{"compound": "polar Pca2_1 Hf₀.₅Zr₀.₅O₂(001) slab between the N faces of two TiN(111) electrodes shorted together", "system": "8 cation planes thick, ordered alloy, rock-salt TiN strained to the film, abrupt single-domain model, polarization relative to cubic fluorite, 1/2 O removed per outermost cation at the top interface, polarized toward the top interface", "method": "r²SCAN+rVV10", "remark": "not checked against measurements; an electrode reconstructed; an electrode reconstructed in the reference capacitor", "top-contact Schottky barrier for electrons minus that of the stoichiometric contact [eV]": -1.59}
{"compound": "polar Pca2_1 Hf₀.₅Zr₀.₅O₂(001) slab between the O faces of two RuO₂(100) electrodes shorted together", "system": "8 cation planes thick, ordered alloy, rutile RuO2 strained to fit the film, abrupt single-domain model, polarization counted from cubic fluorite, with 1/2 O added for each outermost cation at its top interface, polarized away from the top interface", "method": "RPBE on r²SCAN+rVV10 geometries", "remark": "not checked against measurements; sensitive to spin; the film became distorted at an interface; sensitive to spin in the reference capacitor; the reference film became distorted at an interface", "top-contact Schottky barrier for electrons minus that of the stoichiometric contact [eV]": 0.37}
{"compound": "wurtzite Al₀.₆₇Sc₀.₃₃N(0001) film sandwiched between two Mo(110) electrodes under short-circuit boundary conditions", "system": "8 cation planes thick, ordered alloy with zigzag chains of the rarer cation, bcc Mo strained to fit the film, abrupt single-domain model, with 1/3 N removed and 1/3 O added for each outermost cation at its top interface, polarized toward the top interface", "method": "r²SCAN+rVV10", "remark": "not checked against measurements", "top-contact Schottky barrier for electrons minus that of the stoichiometric contact [eV]": -0.57}
{"compound": "short-circuited Mo(110)/Hf₀.₅Zr₀.₅O₂(001)/Mo(110) capacitor with a polar Pca2_1 film", "system": "8 cation planes thick, ordered alloy, bcc Mo strained to fit the film, abrupt single-domain model, polarization counted from cubic fluorite, with 1 O added for each outermost cation at its top interface, polarized toward the top interface", "method": "r²SCAN+rVV10", "remark": "not checked against measurements", "top-contact Schottky barrier for electrons minus that of the stoichiometric contact [eV]": 0.06}
{"compound": "RuAl/Hf₀.₅Zr₀.₅O₂/RuAl capacitor (polar Pca2_1 (001) film, (110) electrodes, short-circuited)", "system": "8 cation planes thick, ordered alloy, CsCl-type RuAl strained to fit the film, abrupt single-domain model, polarization counted from cubic fluorite, with 1 O removed for each outermost cation at its top interface, polarized away from the top interface", "method": "RPBE on r²SCAN+rVV10 geometries", "remark": "not checked against measurements", "top-contact Schottky barrier for electrons minus that of the stoichiometric contact [eV]": -0.13}
{"compound": "short-circuited W(110)/Hf₀.₅Zr₀.₅O₂(001)/W(110) capacitor with a polar Pca2_1 film", "system": "8 cation planes thick, ordered alloy, bcc W strained to fit the film, single domain, polarization counted from cubic fluorite, with Ga in place of all the outermost cations and 1/2 O removed for each outermost cation at its top interface, polarized toward the top interface", "method": "LDA on r²SCAN+rVV10 geometries", "remark": "not checked against measurements; an interface reacted", "top-contact Schottky barrier for electrons minus that of the stoichiometric contact [eV]": -0.11}
{"compound": "short-circuited Ru(0001)/ZrO₂(111)/Ru(0001) capacitor with a polar Pca2_1 film", "system": "6 cation planes thick, hcp Ru strained to fit the film, abrupt single-domain model, polarization counted from cubic fluorite, with 1 O added for each outermost cation at its top interface, polarized toward the top interface", "method": "RPBE on r²SCAN+rVV10 geometries", "remark": "not checked against measurements", "top-contact Schottky barrier for electrons minus that of the stoichiometric contact [eV]": 0.26}
{"compound": "polar Pca2_1 Hf₀.₅Zr₀.₅O₂(001) slab between the Ta faces of two TaN(111) electrodes shorted together", "system": "ordered alloy slab spanning 8 cation planes, NaCl-structure TaN constrained to the film's in-plane lattice, one domain, abrupt interfaces, 1/2 extra fluorine per outermost cation at the top interface, P referenced to cubic fluorite and pointing at that interface", "method": "TASK on r²SCAN+rVV10 geometries", "remark": "not checked against measurements; an electrode reconstructed; an electrode reconstructed in the reference capacitor", "top-contact Schottky barrier for electrons minus that of the stoichiometric contact [eV]": -1.28}